1. orthorhombic Au2 Ca1 Ge1 (Cmcm): r2SCAN ρλ figure of merit along the worst transport axis 33.6 ×10⁻¹⁶ Ω m²
2. tetragonal B1 S2 Sc4 Se1 (I-4m2): r2SCAN ρλ figure of merit along the worst transport axis 29.2 ×10⁻¹⁶ Ω m²
3. tetragonal Ag1 Pt3 (P4/mmm): r2SCAN ρλ figure of merit along the worst transport axis 24.1 ×10⁻¹⁶ Ω m²
4. BaCdGe (P63/mmc): r2SCAN ρλ figure of merit along the worst transport axis 398 ×10⁻¹⁶ Ω m²
5. tetragonal Be2 Cu1 Pd3 (P4/mmm): r2SCAN ρλ figure of merit along the worst transport axis 12.8 ×10⁻¹⁶ Ω m²
6. Ta2V3C4 (C2/m): r2SCAN ρλ figure of merit along the worst transport axis 17.0 ×10⁻¹⁶ Ω m²
7. orthorhombic Au1 Rh1 Ta2 (Pmmm): r2SCAN ρλ figure of merit along the worst transport axis 9.45 ×10⁻¹⁶ Ω m²
8. tetragonal Rh4 Ti1 Zr3 (P4/mmm): r2SCAN ρλ figure of merit along the worst transport axis 10.0 ×10⁻¹⁶ Ω m²
9. Sr6Nb7O21 (R-3): r2SCAN ρλ figure of merit along the worst transport axis 21.6 ×10⁻¹⁶ Ω m²
10. orthorhombic Co2 Sc3 Zr1 (Pmc21): r2SCAN ρλ figure of merit along the worst transport axis 36.4 ×10⁻¹⁶ Ω m²
11. monoclinic Ag1 Cu3 (P21/m): r2SCAN ρλ figure of merit along the worst transport axis 8.67 ×10⁻¹⁶ Ω m²
12. Ta6CrFe5 (Cmmm): r2SCAN ρλ figure of merit along the worst transport axis 15.6 ×10⁻¹⁶ Ω m², transport spin polarisation 20 %
13. monoclinic Au1 Ba1 Bi2 Rh1 (P21/m): r²SCAN+rVV10 ρλ figure of merit along the worst transport axis 35.6 ×10⁻¹⁶ Ω m²
14. monoclinic In1 La2 Ru2 (C2/c): r2SCAN ρλ figure of merit along the worst transport axis 63.5 ×10⁻¹⁶ Ω m²
15. tetragonal La2 P4 Rh3 Ru1 (P-4m2): r2SCAN ρλ figure of merit along the worst transport axis 66.1 ×10⁻¹⁶ Ω m²
16. CaLaIn (P3m1): r2SCAN ρλ figure of merit along the worst transport axis 281 ×10⁻¹⁶ Ω m²
17. CaNi2Zn2 (I4/mmm): r2SCAN ρλ figure of merit along the worst transport axis 21.0 ×10⁻¹⁶ Ω m²
18. rhombohedral P13 Re6 (R-3): r2SCAN ρλ figure of merit along the worst transport axis 167 ×10⁻¹⁶ Ω m²
19. tetragonal Ba2 Pd4 Rh1 Sb3 (P-4m2): r2SCAN ρλ figure of merit along the worst transport axis 34.5 ×10⁻¹⁶ Ω m², transport spin polarisation 18 %
20. Cr3CoP4 (Pm): r2SCAN ρλ figure of merit along the worst transport axis 38.0 ×10⁻¹⁶ Ω m², transport spin polarisation 59 %
21. orthorhombic F5 O2 Zn2 (Cmmm): r2SCAN ρλ figure of merit along the worst transport axis 333 ×10⁻¹⁶ Ω m², transport spin polarisation 97 %
22. rhombohedral Rh3 Sc4 (R-3m): r2SCAN ρλ figure of merit along the worst transport axis 16.9 ×10⁻¹⁶ Ω m²
23. tetragonal Cu1 Ti2 Zn1 (P4/mmm): r2SCAN ρλ figure of merit along the worst transport axis 30.4 ×10⁻¹⁶ Ω m²
24. tetragonal Ni1 Sb1 V1 (P4/nmm): r2SCAN ρλ figure of merit along the worst transport axis 40.0 ×10⁻¹⁶ Ω m²
25. orthorhombic Si1 Y2 Zn5 (Cmcm): r2SCAN ρλ figure of merit along the worst transport axis 47.9 ×10⁻¹⁶ Ω m²
26. Hf2Ni3Ag (P4mm): r2SCAN ρλ figure of merit along the worst transport axis 24.8 ×10⁻¹⁶ Ω m²
27. monoclinic F1 Mn3 O5 (C2/m): r²SCAN+U ρλ figure of merit along the worst transport axis 99.9 ×10⁻¹⁶ Ω m², transport spin polarisation 100 %
28. tetragonal Al1 La1 N1 Y2 (P4/mmm): r2SCAN ρλ figure of merit along the worst transport axis 25.6 ×10⁻¹⁶ Ω m²
29. tetragonal Cu8 La1 Zn4 (I4/mmm): r2SCAN ρλ figure of merit along the worst transport axis 14.3 ×10⁻¹⁶ Ω m²
30. La2Pd3Si5 (Ibam): r2SCAN ρλ figure of merit along the worst transport axis 42.4 ×10⁻¹⁶ Ω m²
31. tetragonal Fe3 Pd2 (P4/mmm): r2SCAN ρλ figure of merit along the worst transport axis 16.1 ×10⁻¹⁶ Ω m², transport spin polarisation 60 %
32. Ti2IrSe6 (C2/m): r²SCAN+rVV10 ρλ figure of merit along the worst transport axis 419 ×10⁻¹⁶ Ω m²